Simulation summary

ScTl3 [Pm-3m], (111) surface | r²SCAN (remark: on (111), O next to Sc, H to Sc and Tl) | dissociation barrier of adsorbed H2O (r2SCAN): 0.83 eV | transition-state (TS) energy for H2O splitting at the r2SCAN level: -0.014 eV
Nb3Ni3Ga2 [Cmcm], (001) surface | r²SCAN (remark: on (001), next to Nb and Ni) | dissociation barrier of adsorbed H2O (r2SCAN): 0.59 eV | transition-state (TS) energy for H2O splitting at the r2SCAN level: -0.134 eV | r²SCAN co-adsorption energy of adjacent H2O fragments: -1.68 eV
Sr3Ni2Ga3 [C2/m, no. 12], (001) surface plane | r²SCAN (remark: on the Sr side of (001), O next to Sr, H to Ni and Sr) | dissociation barrier of adsorbed H2O (r2SCAN): 0.01 eV | transition-state (TS) energy for H2O splitting at the r2SCAN level: -0.976 eV
Zr4Ir2N [Fd-3m, no. 227], (111) surface plane | r²SCAN (remark: on the Zr3N side of (111), O nearest to Zr, H to N) | dissociation barrier of adsorbed H2O (r2SCAN): 0.03 eV | transition-state (TS) energy for H2O splitting at the r2SCAN level: -0.926 eV
SnTaS2 [P63/mmc], (0001) surface | r²SCAN (remark: on the Sn side of (0001), next to Sn) | dissociation barrier of adsorbed H2O (r2SCAN): 1.43 eV | r²SCAN barrier height E_b for dissociative chemisorption of gaseous H2O: 1.37 eV | r²SCAN co-adsorption energy of adjacent H2O fragments: 0.88 eV | transition-state (TS) energy for H2O splitting at the r2SCAN level: 1.369 eV
BaSb3 [C2/m, no. 12], (001) surface plane | r²SCAN (remark: on (001), O next to Ba, H to Ba and Sb) | dissociation barrier of adsorbed H2O (r2SCAN): 0.96 eV | r²SCAN barrier height E_b for dissociative chemisorption of gaseous H2O: 0.28 eV | r²SCAN co-adsorption energy of adjacent H2O fragments: 0.22 eV | transition-state (TS) energy for H2O splitting at the r2SCAN level: 0.276 eV
CeAuZn [Pnma, no. 62], (210) surface plane | r²SCAN (remark: on (210), O next to Ce, H to Au and Ce) | dissociation barrier of adsorbed H2O (r2SCAN): 0.42 eV | r²SCAN co-adsorption energy of adjacent H2O fragments: -1.88 eV | transition-state (TS) energy for H2O splitting at the r2SCAN level: -0.419 eV
Hf4C3 [C2/m, no. 12], (31-1) surface plane | r²SCAN (remark: on (31−1), O next to Hf, H to C and Hf) | dissociation barrier of adsorbed H2O (r2SCAN): 0.15 eV | transition-state (TS) energy for H2O splitting at the r2SCAN level: -0.775 eV
lautite (CuAsS), (100) surface plane | r²SCAN (remark: on (100), next to Cu) | dissociation barrier of adsorbed H2O (r2SCAN): 2.44 eV | r²SCAN barrier height E_b for dissociative chemisorption of gaseous H2O: 1.84 eV | r²SCAN co-adsorption energy of adjacent H2O fragments: 1.69 eV | transition-state (TS) energy for H2O splitting at the r2SCAN level: 1.84 eV
α-BaZn2As2 [Pnma, no. 62], (001) surface plane | r²SCAN (remark: on (001), O next to Ba, H to As and Ba) | dissociation barrier of adsorbed H2O (r2SCAN): 0.20 eV | transition-state (TS) energy for H2O splitting at the r2SCAN level: -0.62 eV
TiAl3-type Pd3In [I4/mmm], (112) surface | r²SCAN (remark: on (112), O next to In, H to Pd) | dissociation barrier of adsorbed H2O (r2SCAN): 1.14 eV | r²SCAN barrier height E_b for dissociative chemisorption of gaseous H2O: 0.77 eV | transition-state (TS) energy for H2O splitting at the r2SCAN level: 0.768 eV
ordered Ni3Ge0.5Si0.5 [P4/mmm, no. 123], (112) surface plane | r²SCAN (remark: on (112), next to Ni) | dissociation barrier of adsorbed H2O (r2SCAN): 0.78 eV | r²SCAN barrier height E_b for dissociative chemisorption of gaseous H2O: 0.33 eV | r²SCAN co-adsorption energy of adjacent H2O fragments: -0.78 eV | transition-state (TS) energy for H2O splitting at the r2SCAN level: 0.331 eV
Mn3B [Cmcm, no. 63], (130) surface plane | r²SCAN (remark: on (130), next to Mn) | dissociation barrier of adsorbed H2O (r2SCAN): 0.52 eV | transition-state (TS) energy for H2O splitting at the r2SCAN level: -0.082 eV | r²SCAN co-adsorption energy of adjacent H2O fragments: -1.78 eV
Fe5Ni3 [Cmmm, no. 65], (221) surface plane | r²SCAN (remark: on (221), O next to Fe, H to Fe and Ni) | dissociation barrier of adsorbed H2O (r2SCAN): 0.58 eV | r²SCAN co-adsorption energy of adjacent H2O fragments: -1.46 eV | transition-state (TS) energy for H2O splitting at the r2SCAN level: -0.011 eV
Hf2Zr2N3 [C2/m, no. 12], (31-1) surface plane | r²SCAN (remark: on (31−1), nearest to Zr) | dissociation barrier of adsorbed H2O (r2SCAN): 0.25 eV | transition-state (TS) energy for H2O splitting at the r2SCAN level: -0.5 eV
stannite copper zinc tin sulfide, (001) surface plane | r²SCAN (remark: on (001), O next to Cu, H to S) | dissociation barrier of adsorbed H2O (r2SCAN): 1.88 eV | r²SCAN barrier height E_b for dissociative chemisorption of gaseous H2O: 1.44 eV | r²SCAN co-adsorption energy of adjacent H2O fragments: 1.35 eV | transition-state (TS) energy for H2O splitting at the r2SCAN level: 1.443 eV
LiCu7 [Fm-3m, no. 225], (111) surface plane | r²SCAN (remark: on the LiCu3 side of (111), O next to Li, H to Cu) | dissociation barrier of adsorbed H2O (r2SCAN): 0.90 eV | r²SCAN barrier height E_b for dissociative chemisorption of gaseous H2O: 0.22 eV | transition-state (TS) energy for H2O splitting at the r2SCAN level: 0.22 eV
Co4Pt [I4/m, no. 87], (121) surface plane | r²SCAN (remark: on (121), O next to Co, H to Co and Pt) | dissociation barrier of adsorbed H2O (r2SCAN): 0.76 eV | r²SCAN barrier height E_b for dissociative chemisorption of gaseous H2O: 0.30 eV | r²SCAN co-adsorption energy of adjacent H2O fragments: -0.94 eV | transition-state (TS) energy for H2O splitting at the r2SCAN level: 0.3 eV
Rh2VSn [I4/mmm], (112) surface | r²SCAN (remark: on (112), O next to V, H to Rh and V) | dissociation barrier of adsorbed H2O (r2SCAN): 0.60 eV | r²SCAN co-adsorption energy of adjacent H2O fragments: -1.51 eV | transition-state (TS) energy for H2O splitting at the r2SCAN level: -0.208 eV
V3CrIr4 [Cmmm, no. 65], (221) surface plane | r²SCAN (remark: on (221), O next to V, H to Ir and V) | dissociation barrier of adsorbed H2O (r2SCAN): 0.23 eV | r²SCAN co-adsorption energy of adjacent H2O fragments: -2.04 eV | transition-state (TS) energy for H2O splitting at the r2SCAN level: -0.681 eV
TaB [Cmcm], (010) surface | r²SCAN (remark: on (010), next to Ta) | dissociation barrier of adsorbed H2O (r2SCAN): 0.15 eV | transition-state (TS) energy for H2O splitting at the r2SCAN level: -0.989 eV | r²SCAN co-adsorption energy of adjacent H2O fragments: -3.29 eV
Y3PTe3 [P2_1/m, no. 11], (001) surface plane | r²SCAN (remark: on (001), O next to Y, H to Te and Y) | dissociation barrier of adsorbed H2O (r2SCAN): 1.02 eV | r²SCAN barrier height E_b for dissociative chemisorption of gaseous H2O: 0.11 eV | r²SCAN co-adsorption energy of adjacent H2O fragments: -0.03 eV | transition-state (TS) energy for H2O splitting at the r2SCAN level: 0.107 eV
Zr2In2N [P-3m1, no. 164], (0001) surface plane | r²SCAN (remark: on (0001), next to In) | dissociation barrier of adsorbed H2O (r2SCAN): 0.86 eV | r²SCAN barrier height E_b for dissociative chemisorption of gaseous H2O: 0.52 eV | r²SCAN co-adsorption energy of adjacent H2O fragments: -0.42 eV | transition-state (TS) energy for H2O splitting at the r2SCAN level: 0.517 eV
RhInSb [F-43m], (111) surface | r²SCAN (remark: on the In side of (111), O next to In, H to Rh) | dissociation barrier of adsorbed H2O (r2SCAN): 0.88 eV | r²SCAN barrier height E_b for dissociative chemisorption of gaseous H2O: 0.62 eV | transition-state (TS) energy for H2O splitting at the r2SCAN level: 0.615 eV